Simulation summary

Formula  Space group  measured  Functional  Density [g/cm3]  E_hull (compound itself excluded from the hull) [meV per atom]  Cohesive energy per atom [eV atom⁻¹]
Ag2CdGeS4  #31  density = 4.8334 g/cm³ (orthorhombic, Pmn2_1, X-ray density)  r2SCAN meta-GGA  4.78  -10  3.26